Calculated properties

rev-vdW-DF2 predicts that the band of the O-H stretch of weakly hydrogen-bonded OH bonded to Al and Si (one mode per cell) at the reacting site before the step Al-O-H* + HfCl4 → Al-O-HfCl3* + HCl (earlier: AlMe3 monomer binds at O-H and loses Me as CH4, then H2O replaces the grafted group's Me with OH, releasing CH4 (twice)) on low-cristobalite SiO2(101) (single-silanol coverage: 4.9 nm⁻²) (in-plane cell area of 1.6 nm²) (remark: not checked against measurements) has an absolute IR intensity A per cell (E-field perpendicular to the surface) of 1.1 km/mol. GGA-PBEsol gives the band of the C-H stretch of CH2 bonded to C and N (the 3rd highest in wavenumber of 4 such; one mode per cell) at the reacting site after the step Si-H* + Hf(NEt2)4 → Si-Hf(NEt2)3* + HNEt2 on hydrogen-terminated silicon (100)-(2×1) with one hydrogen atom at each end of every dimer (in-plane cell area of 1.2 nm²) (remark: not checked against measurements; the product may have lower forms; rough, from few k-points) an in-plane IR intensity per cell (x + y) of 55 km/mol. GGA-PBEsol gives the band of the antisymmetric N-H stretch of weakly hydrogen-bonded NH2 bonded to Si (one mode per cell) at the reacting site after the step Ru(chd)(CO)3 → Ru(chd)(CO)2* + CO (chd = 1,3-cyclohexadiene) on β-Si3N4(0001) surface terminated with 6.0 NH2 and 6.0 NH per nm² (in-plane cell area of 1.5 nm²) (remark: not checked against measurements; the product may have lower forms) an absolute IR intensity A per cell (E-field perpendicular to the surface) of 8.7 km/mol.